Calculated properties

formula & system & method & remark & result \\
\hline
reaction MoCp(CO)2* → MoCp(CO)* + CO* on Mo(321) & - & optB88-vdW//rev-vdW-DF2 & this method puts whole depositions too far uphill & reaction energy relative to isolated adsorbed species, without coadsorbate interactions -0.35 eV \\
α-quartz SiO$_{2}$ & interstitial Na atom, most stable configuration of each charge state & DFT (r2SCAN) & not checked against measurements & relaxation volume in charge state +1 with the Fermi level at the valence band maximum 14.8 Å³; relaxation volume for q = +1, E$_{F}$ at the CBM 29.7 Å³; strain derivative of the defect formation energy, dE_f/dε, for biaxial tension in the (001) plane, q = +1, E$_{F}$ at the VBM -85 meV/%; rate of change of the formation energy with uniaxial-stress tensile strain along [100], q = +1, Fermi energy at the valence band edge, lowest value over orientations -58 meV/%; upper limit over orientations of the formation energy vs. tensile strain slope, uniaxial stress along [100], charge +1, Fermi energy at the valence band edge 9 meV/% \\
CF⁺ formation from gas-phase CFCl (e⁻ + CFCl → CF⁺ + Cl + 2e⁻) & - & ωB97M-V//ωB97X-D3(BJ) & - & thermochemical onset at 0 K 12.57 eV \\
polar orthorhombic (Pca21) ZrO2 with Y on 12.5% of the cation sites and compensating vacancies on 3.12% of the O sites, with the dopants filling adjacent cation planes in turn, normal to the polar phase's c axis & stress-free, Zr28Y4O62 cell, single domain, axis 1 the long one and 3 along the polarization as counted from fluorite & DFT (PBEsol) & not checked against measurements; the polar phase is strongly distorted & e31 1.33 C m⁻²; e32 -0.97 C m⁻²; e15 0.19 C m⁻²; e24 1.00 C m⁻² \\